formula, case, method, remark, result
"hydroxylated α-cristobalite SiO2(101) (single silanols, 4.9 OH/nm²)", "band of the torsion of OH bonded to Si (mixed with the Hf-C stretch of CH3 bonded to Hf; one mode per cell) at the reacting site after the step O-H* + HfCp2Me2 → O-Hf(C5H5)2Me* + CH4, slab model with a cell area of 1.6 nm²", r²SCAN+rVV10, the product may have lower forms, share of the named motion in the band 71 %
aqueous cleavage of the Si-O bond of Si(CH3)2-O in the ring Si(CH3)2O(SiH2O) (a cluster model of a low-k organosilicate) by OH⁻, "extra explicit H2O: 3, etchant: 1 mol/L, pathway: direct, no adduct", DLPNO-CCSD(T)/CBS//B3LYP-D4 plus ωB97M-V/SMD solvation, this method missed its lab check, "Gibbs energy of the reactant complex relative to the separated reactants (25 °C) 35.0 kJ/mol; Gibbs energy of the transition state relative to the separated reactants (Si-O forms, Si-O breaks and H transfer, 25 °C) 39.8 kJ/mol; Gibbs energy of the product complex relative to the separated reactants (25 °C) -101.4 kJ/mol"
"one In atom on free-standing pristine monolayer h-BN, at 4% biaxial tension", -, r²SCAN+rVV10, not checked against measurements, barrier to pass through the sheet from where it lands 7.78 eV
monoclinic zirconium(IV) oxide, "C(O)-Mg(Zr) associate, charge +1, spin 1/2, on the O site with 3 Zr at a mean 2.09 Å, about C1 symmetry, nucleus: O with 1 C at 1.40 Å and 2 Zr at 2.12 to 2.17 Å, 1.4 Å from the atom with the most spin", DD-PBE0 on HSE06 geometries, this charge is never the stable one, isotropic ¹⁷O hyperfine coupling a -6.63 MHz; axial ¹⁷O hyperfine coupling b (A∥ = a + 2b) -14.5 MHz; quadrupole coupling eQVzz/h of ¹⁷O -6.22 MHz; net spin on the atom (in its Voronoi cell) 0.089 electrons